Calculated properties

We ran r²SCAN on Nb<sub>3</sub>Ru<sub>5</sub>B<sub>2</sub> (space group P4/mbm) and found that its bulk modulus K is 288 GPa.